Computed values

ordered Mg₀.₅Zn₀.₅GeO₂ (P3m1, no. 156) / PBE0@PBE / calculated Eg 2.12 eV
ZrPtS4 (P2/m), +1.6% biaxial strain in the (100) plane, other dimensions held / HSE06 hybrid DFT / calculated Eg 1.27 eV